{"formula": "SiO2", "sg": "P3121, No. 152", "case": "α-quartz structure, uniaxial strain perpendicular to the (11-20) plane, in-plane lattice parameters fixed", "xc": "r2SCAN meta-GGA", "in-plane normal stress along [1-100] at maximum stress (tension positive) [GPa]": 9.11, "normal stress along the in-plane direction transverse to [1-100] at the highest stress (tensile positive, compressive negative) [GPa]": 13.4, "minimum Si–O distance at maximum stress among atoms that are neighbors in the unstrained crystal [Å]": 1.66, "length of the longest original Si–O bond at the stress maximum [Å]": 1.83}
{"formula": "gaseous Rh(C5Me5)(C2H4)", "case": "name: (ethylene)(pentamethylcyclopentadienyl)rhodium", "xc": "binary-encounter-Bethe (BEB) theory on Hartree-Fock orbitals with an ωB97M-V threshold", "remark": "not checked against measurements; Hartree-Fock's electronic state may differ from DFT's", "k_ion (Maxwellian electrons, kBT = 2 eV) [m³/s]": 2e-15, "k_ion (Maxwellian electrons, kBT = 3 eV) [m³/s]": 1e-14, "k_ion (Maxwellian electrons, kBT = 5 eV) [m³/s]": 5.3e-14, "k_ion (Maxwellian electrons, kBT = 10 eV) [m³/s]": 2.5e-13}
{"formula": "amorphous In-Ga-Zn oxide (In:Ga:Zn = 1:4:1)", "case": "O vacancy (charge +1; the missing O was bonded to 1 In and 2 Ga; nearest metals In at 1.4 Å, Ga at 1.8 Å, Ga at 3.2 Å, Ga at 3.3 Å and Ga at 3.4 Å)", "xc": "HSE06 on r2SCAN geometries", "remark": "not checked against measurements; a learned potential made the glass; this form is never the stable one in HSE06", "standard deviation of the complete electron paramagnetic resonance line shape from hyperfine coupling to indium, gallium and hydrogen nuclei [mT]": 212.8, "rms EPR linewidth ΔB_rms (whole pattern, In, Ga and H hyperfine structure, top-contributing nucleus left out) [mT]": 43.4, "fractional spin participation ratio in a supercell of approximately 170 atoms": 0.043}
{"formula": "otherwise clean silicon (001) surface with 2×1 periodicity and a single antimony atom immediately below the reaction site", "case": "reaction Cl* + H* → HCl(g) (recombinative desorption) at neighbouring atoms of two dimers in one row (Si-Cl and Si-H), 2.36 nm² supercell", "xc": "r2SCAN+rVV10", "remark": "this method missed its lab check on barriers; the saddle may be that of another motion", "barrier height [eV]": 2.58, "reverse activation barrier measured from the adsorbed final state [eV]": 0.07, "overall reaction barrier, maximum energy rise from any state to a subsequent state, including product desorption [eV]": 2.92}